compound  case  theory  remark  result
bond scission of adsorbed OBO that gives BO* and O* on ruthenium (10-15)  -  rev-vdW-DF2  not checked against measurements  reaction energy E_rxn, non-interacting separate adsorbates -0.23 eV
bond scission of adsorbed CH2CH(CH)O that gives CH2CH(C)O* and H* on molybdenum (111)  -  rev-vdW-DF2  not checked against measurements  reaction energy E_rxn, non-interacting separate adsorbates -0.73 eV
OH-terminated amorphous SiO2 (4.1 OH nm⁻²)  reaction O-H* + HfI4 → O-HfI3* + HI at a full inhibitor layer of (dimethylamino)trimethylsilane (bound by SiMe3(NMe2) + H* → SiC3H9* + C2H7N; 2.8 per nm²), 1.45 nm² of surface per supercell  r²SCAN+rVV10  not checked against measurements; one patch of a glass that a learned potential made; the slab has a lower form  reaction energy to the adsorbed products, relative to the separated reactants 1.23 eV; ΔE, separated reactants → separated products 1.13 eV